First-principles data

At the HSE06 hybrid DFT level, the (110) facet of Cr₃Si₄ (I4/mmm, tetragonal) (10.7 Å film) shows a calculated band gap of 0.00 eV.